DFT results

Ta3Pd intermetallic in Cmmm, No. 65 was studied in PET-OMat-S (machine-learned potential), where its min. optical phonon freq. at Γ (imag. as negative) equals 50.13 1/cm.
Sn3Ge7Si2 in Cm, No. 8 ((010) plane strained biaxially by -1%) was studied in PBEsol, where its theoretical band-gap energy equals 0.0 eV.
Within PBEsol, SbB4N5 in I-4, No. 82 (remark: doubtful: the gap is so narrow that the bands may be inverted) is found to have a hole effective mass (harmonic mean over directions) of 1.270 mₑ.
K5CuAs2 (potassium copper arsenide) in R-3m, No. 166 was studied in PBEsol, where its E_f equals -0.3 eV per atom.